We ran DFT (LDA) on the neutral V_O defect (3-fold site) in strontium carbonate [Imm2, orthorhombic] (30-atom cell, from the pure elements) (remark: doubtful: it includes the strain energy of another functional's geometry) and found that its energy of formation is 5.2 eV.
We ran SCAN+rVV10 on a neutral Au vacancy in AuIn [P21/m] (24-atom cell, Au-rich) (remark: doubtful: it includes the strain energy of another functional's geometry) and found that its energy of formation is 1.2 eV.
When the neutral V_Y defect (site 2 of 2) in LaY3Te4 [Cmmm, orthorhombic] (32-atom cell, from the pure elements) is calculated with DFT-r2SCAN, the energy of formation is 0.2 eV.
We ran DFT-r2SCAN on the neutral V_Se defect (next to 3 Hf) in Hf3TiS4Se4 [P-3m1, trigonal] (36-atom cell, from the pure elements) (remark: doubtful: it includes the strain energy of another functional's geometry) and found that its energy of formation is 3.8 eV.
We ran DFT-r2SCAN on the neutral Br_Cl defect in Cs4Cl3Br [Pm-3m, cubic] (32-atom cell, from the pure elements) and found that its energy of formation is 0.3 eV.
We ran DFT (LDA) on the neutral O_i defect in Hf5SSe9 [P3m1, trigonal] (45-atom cell, from the pure elements) (remark: doubtful: it includes the strain energy of another functional's geometry) and found that its energy of formation is -2.6 eV.
We ran DFT-r2SCAN on the neutral V_Sn defect in La4Sn3 [I-43d, cubic] (28-atom cell, Sn-rich) and found that its energy of formation is 3.2 eV.
We ran rVV10 on a neutral Hf vacancy (8-fold site) in Hf2STe3 [C2/m] (36-atom cell, from the pure elements) and found that its energy of formation is 4.1 eV.
We ran r2SCAN+D3(BJ) on the neutral V_P defect in Al2NP [R3m, rhombohedral] (52-atom cell, from the pure elements) and found that its energy of formation is 1.7 eV.
We ran MACE-MPA-0+D3(BJ) (machine-learned potential) on the neutral V_O defect (4-fold site) in CdZnGeO4 [Cmcm, orthorhombic] (28-atom cell, from the pure elements) and found that its energy of formation is 3.9 eV.
We ran AM05 on the neutral Au_i defect in Fr4AuCl3 [Cmmm, orthorhombic] (32-atom cell, from the pure elements) (remark: doubtful: it includes the strain energy of another functional's geometry) and found that its energy of formation is 1.5 eV.
When the neutral Li_i defect in KB2SbO6 [R-3, rhombohedral] (40-atom cell, from the pure elements) is calculated with DFT-HSE06 (remark: doubtful: it includes the strain energy of another functional's geometry), the energy of formation is 0.1 eV.
When the neutral V_Pd defect (site 5 of 5) in Pd14AuBi [P4/mmm, tetragonal] (32-atom cell, from the pure elements) is calculated with DFT-r2SCAN, the energy of formation is 1.0 eV.
When the neutral V_Cs defect in Cs2Mn3Te4 [Ibam, orthorhombic] (36-atom cell, from the pure elements) is calculated with AM05 (remark: not the ground state; doubtful: it includes the strain energy of another functional's geometry), the energy of formation is 2.5 eV.
When the neutral Se_Te defect (site 2 of 3) in Pb4SeTe3 [Pm, monoclinic] (32-atom cell, from the pure elements) is calculated with DFT-PBEsol, the energy of formation is -0.3 eV.
We ran DFT (LDA) on a neutral Mg-on-Si antisite (site 2 of 3) in Mg3GeSi4N8 [C2] (32-atom cell, from the pure elements) (remark: doubtful: it includes the strain energy of another functional's geometry) and found that its energy of formation is 0.5 eV.
When a neutral Ru vacancy in Y3Ru2Ni [P4/mmm] (24-atom cell, from the pure elements) is calculated with rev-vdW-DF2 (remark: doubtful: it includes the strain energy of another functional's geometry), the energy of formation is 0.7 eV.
When the neutral Ta_W defect in TaWS4 [Pmmn, orthorhombic] (24-atom cell, from the pure elements) is calculated with r2SCAN+D3(BJ), the energy of formation is -0.8 eV.
When the neutral Ba_i defect in Na2Ba2UO2S4 [P-1, triclinic] (44-atom cell, from the pure elements) is calculated with PET-OMat-S (machine-learned potential), the energy of formation is -1.9 eV.
We ran r2SCAN+SOC on a neutral Te vacancy (site 1 of 4) in CdZn4SeTe4 [Cm] (30-atom cell, from the pure elements) (remark: doubtful: it includes the strain energy of another functional's geometry) and found that its energy of formation is 3.2 eV.
When a neutral In vacancy in In2Ga3P5 [I-4m2] (30-atom cell, from the pure elements) is calculated with DFT-PBEsol, the energy of formation is 3.7 eV.
We ran DFT-HSE06 on the neutral As_i defect in GaAlAs2 [Pm, monoclinic] (48-atom cell, from the pure elements) (remark: doubtful: it includes the strain energy of another functional's geometry) and found that its energy of formation is 3.7 eV.
When a neutral P-on-Au antisite in La2Pd3AuP4 [P-4m2] (40-atom cell, from the pure elements) is calculated with DFT-HSE06 (remark: doubtful: it includes the strain energy of another functional's geometry), the energy of formation is 1.2 eV.
We ran r2SCAN+SOC on a neutral H interstitial in Sn2Se3 [Cc] (30-atom cell, Se-rich) (remark: doubtful: it includes the strain energy of another functional's geometry) and found that its energy of formation is 0.9 eV.
When the neutral V_Zn defect (site 3 of 3) in ScAu4Zn3 [P4/mmm, tetragonal] (32-atom cell, from the pure elements) is calculated with WC (remark: doubtful: it includes the strain energy of another functional's geometry), the energy of formation is 1.3 eV.
When the neutral Ag_In defect (4-fold site) in Sr2Ag4In3Al [P-4m2, tetragonal] (30-atom cell, from the pure elements) is calculated with optB88-vdW (remark: doubtful: it includes the strain energy of another functional's geometry), the energy of formation is 0.3 eV.
When the neutral Sb_I defect in KMnSbI6 [P312, trigonal] (27-atom cell, from the pure elements) is calculated with DFT-r2SCAN (remark: doubtful: it includes the strain energy of another functional's geometry), the energy of formation is 2.8 eV.
We ran SCAN+rVV10 on the neutral Ca_i defect in Ca4Mg3 [R-3, rhombohedral] (28-atom cell, Ca-rich) (remark: doubtful: it includes the strain energy of another functional's geometry) and found that its energy of formation is 1.2 eV.
We ran DFT-HSE06 on the neutral Ti_Zr defect in ZrTi2GeO8 [C222, orthorhombic] (72-atom cell, from the pure elements) (remark: doubtful: two programs disagree under PBEsol) and found that its energy of formation is 0.8 eV.
We ran DFT-r2SCAN on a neutral Si vacancy (site 1 of 2) in SrSi2 [R-3m] (24-atom cell, Si-rich) and found that its energy of formation is 2.4 eV.
We ran DFT (LDA) on a neutral Co vacancy (site 2 of 2) in Co3CuAl4 [P4/mmm] (32-atom cell, from the pure elements) (remark: doubtful: it includes the strain energy of another functional's geometry) and found that its energy of formation is 1.5 eV.
We ran OFR2 on the neutral V_Pt defect (site 1 of 4) in Mg2Pt9Ga [P4/mmm, tetragonal] (24-atom cell, from the pure elements) (remark: doubtful: it includes the strain energy of another functional's geometry) and found that its energy of formation is 1.3 eV.